{"formula": "Rb₄HICl₂", "sg": "Cmmm", "xc": "AM05", "remark": "doubtful: it includes the strain energy of another functional's geometry", "enthalpy of mixing ΔH_mix from the Cmmm end members Rb₄HCl₃ and Rb₄HI₃ [meV per atom]": 5.716}
{"formula": "copper(I) selenide (Cu₂Se)", "sg": "Pn3̄m", "xc": "BLYP", "maximum phonon frequency at Γ (simulation cell) [cm^-1]": 302.2}
{"formula": "strontium pyroniobate (Sr₂Nb₂O₇)", "sg": "C2/m", "xc": "DFT-r2SCAN", "crystal density [g/cm3]": 4.003, "average nearest-neighbor distance ⟨d_NN⟩ [Å]": 1.963, "unit-cell parameter a [Å]": 6.990, "b [Å]": 10.26, "cell parameter along the c axis [Å]": 5.599, "conventional unit-cell parameter β [°]": 102.1, "experiment": "Sr2Nb2O7 (Cmc21): density = 5.206 g/cm³ (from XRD lattice parameters)"}
{"formula": "Ga₃BP₃Sb", "sg": "P3m1", "xc": "DFT-r2SCAN", "E_f [eV atom⁻¹]": -0.1}
{"formula": "Hg₂GeTe₄", "sg": "I4̄", "xc": "rev-vdW-DF2", "remark": "without LO-TO splitting", "highest-frequency Γ mode without LO–TO splitting [cm^-1]": 211}
{"formula": "Zr2TiAg", "sg": "P4/mmm", "xc": "PET-MAD-S 1.6 (machine-learned potential)", "remark": "doubtful: it relaxed to a cell whose proportions differ from the given one's by over 8%", "bulk modulus B [GPa]": 96}
{"formula": "Ga3AlN3As", "sg": "Pm", "case": "+1.2% biaxial strain in the (001) plane", "xc": "DFT-r2SCAN", "remark": "without LO-TO splitting", "highest-frequency Γ mode without LO–TO splitting [cm^-1]": 615}
{"formula": "NaAuO2", "sg": "Cmcm", "xc": "PBE0", "calculated direct band gap [eV]": 4.303}
{"formula": "IrPt₄", "sg": "I4/m", "case": "[110] axis strained uniaxially by -2%", "xc": "MS-PBEl", "DOS within ~0.2 eV of E_F [states/eV per atom]": 1.436, "E_strained − E_unstrained [meV per atom]": 5.483, "uniaxial tensile stress (negative in compression) [GPa]": -6.019}
{"formula": "IrNi", "sg": "P4/mmm", "case": "at the lattice parameters of IrRh", "xc": "r²SCAN+rVV10", "DOS within ~0.2 eV of E_F [states/eV per atom]": 1.288, "Fermi velocity averaged over the Fermi surface [10⁵ m/s]": 3.619, "spin polarization ratio near the Fermi energy [%]": -24.80, "maximum site-projected spin moment [μ_B]": 0.969, "unscreened plasma energy averaged over polarisation directions [eV]": 6.984, "free-carrier plasma energy in the ab plane [eV]": 7.399}
{"formula": "Sr₂Ag₂SiGe", "sg": "P4mm", "xc": "DFT (LDA)", "cell volume per atom [Å³ per atom]": 23}
{"formula": "BN", "sg": "Fmm2", "case": "-1% biaxial strain in the (010) plane", "xc": "rev-vdW-DF2", "lowest optical phonon frequency at Γ (imaginary shown as negative) [cm^-1]": 738.8}